h-BN (space group P6₃/mmc, hexagonal), N vacancy (VN), at the measured lattice, charge 0, spin 1/2, about Cs symmetry, nucleus: B with 2 N at 1.44 Å, with the most spin; r²SCAN on HSE06 geometries (remark: in a test radical the isotropic part was over 25% off the all-electron value); isotropic ¹¹B hyperfine coupling constant 302 MHz; ¹¹B anisotropic hyperfine constant b (A∥ = a + 2b) 21.7 MHz